| Crystal | Functional | Remark | Thermochemical onset at 0 K [eV] |
|---|---|---|---|
| gas-phase dissociative ionization e⁻ + GeH3(iPr) → GeH3 + iPr⁺ + 2 e⁻ | B2GP-PLYP-D3(BJ)//ωB97X-D3(BJ) | not checked against measurements | 10.36 |
| gas-phase ion-pair process e⁻ + B(OH)3 → B(OH)2⁺ + OH⁻ + e⁻ | CCSD(T)//ωB97X-D3(BJ) | not checked against measurements | 11.33 |